Calculated properties

At the HSE06 on r2SCAN geometries level, an O atom (bonded to 2 In, 1 Ga and 1 Zn; to 2 In and 1 Ga without the defect; 3.43 Å from the defect) at an O vacancy holding two H (charge +2; as one H on metal and a hydroxyl; the missing O was bonded to 2 Ga and 1 Zn; nearest metals Ga at 1.7 Å, Ga at 1.9 Å, In at 4.0 Å, Ga at 4.0 Å and Zn at 4.2 Å) in amorphous InGaZnO₄ with a low mass density of 5.24 g cm⁻³ (remark: such values missed their lab check; a learned potential made the glass) shows an electric quadrupole coupling constant C_Q of the O-17 nucleus of -2.70 MHz.